Within WC, In2BiSe4 (Imma) is found to have a D(E) averaged from about 0.4 eV below to about 0.4 eV above EF of 0.251 states/eV per atom.